Q: What does r2SCAN+rVV10 with HSE06 band edges give for Ca(110) (Fm$\bar{3}$m) on CaIn$_2$P$_2$(10$\bar{1}$0) (P6$_3$/mmc), coincidence cell 2 (remark: this method failed a lab check: a barrier's change between two metals on one substrate)?
A: The electron Schottky barrier is 0.788 eV and the hole Schottky barrier is 0.353 eV.

Task: estimate the r2SCAN+rVV10 with HSE06 band edges result for AlAs(110) (F$\bar{4}$3m) grown on SrHfO$_3$(010) (Pnma), coincidence cell 3.
Answer: band offset VBM(AlAs) − VBM(SrHfO$_3$) 3.41 eV and band offset CBM(AlAs) − CBM(SrHfO$_3$) -0.348 eV

Task: estimate the r2SCAN+rVV10 result for ScPt$_3$(100) (Pm$\bar{3}$m) deposited on Ti$_4$O$_5$(001) (I4/m).
Answer: work of interfacial separation 3.18 J m⁻², shortest film–substrate distance 2.47 Å and contact potential V$_c$ 3.20 eV

Q: What does r2SCAN+rVV10 give for Pt(100) (Fm$\bar{3}$m) deposited on Ta$_3$N$_5$(023) (Cmcm)?
A: The shortest film–substrate distance is 2.00 Å and the interface dipole is 0.553 eV.

Q: What does r2SCAN+rVV10 with HSE06 band edges give for Pt(110) (Fm$\bar{3}$m) on CuAlO$_2$(01$\bar{1}$2) (R$\bar{3}$m) (remark: this method failed a lab check: a barrier's change between two metals on one substrate)?
A: The electron Schottky barrier is 1.91 eV and the hole Schottky barrier is 1.59 eV.

Q: What does r2SCAN with HSE06 band edges give for the Ni$_2$Si/AlAs(110) contact (remark: this method failed a lab check: a barrier's change between two contacts on one III–V crystal; this method failed a lab check: a barrier's change between two nitrides or other such compounds on Si or Ge)?
A: The electron Schottky barrier is 0.811 eV and the hole Schottky barrier is 1.18 eV.

Task: estimate the r²SCAN result for SiO$_2$/HfO$_2$ (amorphous, oxide dipole layer with Gd/Al = 75/25) (remark: a learned potential made the glass).
Answer: V$_t$ shift -0.319 V, thickness increment Δt 2.50 Å and energy relative to the crystalline oxide, normalised per cation 0.027 eV

Task: estimate the r²SCAN result for AlTaO4 (space group C2/m).
Answer: B$_0$ 202 GPa

Q: What does r2SCAN+rVV10 give for BAs(110) (F$\bar{4}$3m) deposited on AgInO$_2$(01$\bar{1}$2) (R$\bar{3}$m)?
A: The work of interfacial separation is 1.35 J m⁻², the shortest film–substrate distance is 1.39 Å and the interface dipole is 0.579 eV.

Q: What does r2SCAN+rVV10 give for Bi$_2$Se$_3$O$_{10}$(11$\bar{1}$) (C2/c) deposited on CaSe(100) (Fm$\bar{3}$m)?
A: The work of interfacial separation is 0.545 J m⁻², the shortest film–substrate distance is 2.23 Å and the interface dipole is 0.721 eV.

Task: estimate the r2SCAN+rVV10 result for Pd(100) (Fm$\bar{3}$m) deposited on Hf$_5$Te$_4$(110) (I4/m).
Answer: work of interfacial separation 2.78 J m⁻², shortest film–substrate distance 2.49 Å and contact potential V$_c$ 1.74 eV

Q: What does r2SCAN+rVV10 give for Sn(101) (I4$_1$/amd) deposited on Ca$_2$Sn(100) (Pnma)?
A: The shortest film–substrate distance is 2.93 Å and the interface dipole is 1.61 eV.

Q: What does r2SCAN+rVV10 give for monolayer Bi$_2$Te$_3$/PdTe$_2$?
A: The work of adhesion W$_{adh}$ for rigid separation is 0.281 J m⁻², the interfacial spacing is 3.37 Å, the work function Φ of the contact is 4.79 eV and the vacuum level shift on adding the 2D layer is -0.144 eV.

Q: What does r2SCAN+rVV10 give for hexagonal LaRh$_6$Sb$_4$ (space group P$\bar{6}$m2)?
A: The formation energy per atom is -0.67 eV/atom.

Task: estimate the r2SCAN+rVV10 result for P4/nmm ZrSiSe(001) on Fddd RuAl2(101) (remark: this method failed a lab check: work of separation).
Answer: work of interfacial separation 1.04 J m⁻²

Q: What does r2SCAN+rVV10 give for LaOCl(001) (P4/nmm) deposited on CuInSe$_2$(101) (I$\bar{4}$2d)?
A: The work of interfacial separation is 0.162 J m⁻², the shortest film–substrate distance is 3.27 Å and the interface dipole is -0.0772 eV.